Crystal & Symmetry & System & Method & Remark & Result \\
\hline
VWCr$_{2}$ & P4/mmm & - & HSE06 & - & density of states within about 0.4 eV of the Fermi energy 0.487 states/eV per atom \\
Sr$_{6}$Pt$_{2}$Au & P-31m & (10-11) surface plane, d$_{slab}$ = 9.5 Å & PBEsol & - & density of states within about 0.2 eV of the Fermi energy 0.595 states/eV per atom \\
TiNb2Ga2 & P4/mbm & (101) surface, 12.4 Å film & mBEEF & doubtful: it includes the strain energy of another functional's geometry & specific surface energy 2.30 J/m² \\
Sc$_{2}$MnFeCGe$_{2}$ & Cm & - & PET-OMat-S (machine-learned potential) & - & volume per atom 14.6 A^3/atom \\
Hf$_{4}$ZrRh & P4/mmm & Y incorporated on the Hf sublattice (12-fold site), dopant: Y, 25% & SOGGA & - & density of states within about 0.4 eV of the Fermi energy 1.305 states/eV per atom \\
Mg2Ni3B & R-3m & - & HISS & - & density of states within about 0.4 eV of the Fermi energy 0.290 states/eV per atom \\
FeIrO$_{4}$ & I4$_{1}$md & Co incorporated on the Fe sublattice, 1 in every 4 substituted & MGGAC & doubtful & density of states within about 0.4 eV of the Fermi energy 0.427 states/eV per atom; spin polarization near the Fermi level 0.31 %; cell spin magnetic moment 0.395 μ_B; largest on-site spin moment 3.693 μ_B \\
TiSn$_{4}$S$_{5}$Se$_{5}$ & - & 2D form & LDA & - & E$_{vac}$ − E$_{CBM}$ 5.87 eV \\